First-principles data

Task: estimate the hybrid DFT (HSE06) result for the (110) surface of Sc₅RhPd₄ [P4/mmm, tetragonal] (film 9.2 angstroms in thickness) (remark: doubtful: it includes the strain energy of another functional's geometry).
Answer: surface energy per unit area 1.33 J/m²

Task: estimate the HISS result for the (010) surface of Y₆Bi₅Te [C2/m, monoclinic] (film 6.6 angstroms in thickness) (remark: doubtful: it includes the strain energy of another functional's geometry).
Answer: surface energy per unit area 1.17 J/m²

Q: What does hybrid DFT (HSE06) give for the (101) surface of Nb₅IrRh₄ [P4/mmm, tetragonal] (film 11.2 angstroms in thickness) (remark: doubtful: it includes the strain energy of another functional's geometry)?
A: The surface energy per unit area is 2.61 J/m².

Q: What does DFT (PBEsol) give for the (112̄0) surface of VHf₂TaC₄ [R3̄m, rhombohedral] (film 7.9 angstroms in thickness)?
A: The surface energy per unit area is 3.51 J/m².